DFT results

Q: What does DFT (PBE) give for the ZnGeN<sub>2</sub> (10-10) surface (R-3m) (4.3 Å film)?
A: The electron work function is 5.12 eV.

Task: estimate the rev-vdW-DF2 result for the PTaC<sub>2</sub> (11-20) surface (R3m) (15.2 Å film).
Answer: electron work function 3.94 eV

Task: estimate the DFT (PBE) result for the CoAg (11-20) surface (P-6m2) (5.4 Å film).
Answer: electron work function 4.26 eV

Measurements on HfC (Fm-3m) find a work function of 3.4 eV.
Q: What does DFT (LDA) give for the NaCl-type HfC (001) surface (9.2 Å film)?
A: The electron work function is 4.24 eV.

Q: What does DFT (PBE) give for the Hf<sub>3</sub>C<sub>2</sub>N (100) surface (C2/m) (13.7 Å film)?
A: The electron work function is 2.76 eV.

Q: What does DFT (PBEsol) give for a (001) film of HfPdSi (about 11 Å thick)?
A: The electron work function is 3.94 eV.

Task: estimate the PBE+D3(BJ) result for the (10-10) surface of Si2CGe (P63mc) (8.8 Å film).
Answer: electron work function 5.22 eV

Task: estimate the DFT (r2SCAN) result for the VMoN<sub>2</sub> (10-10) surface (P-3m1) (9.6 Å film).
Answer: electron work function 4.31 eV